With PBEsol, we obtain for BeCd$_{2}$ZnS$_{4}$ [R3m] a static dielectric constant κ of 9.7.
With r²SCAN, we obtain for YLuO$_{4}$ [C2/m] a static dielectric constant κ of 11.0.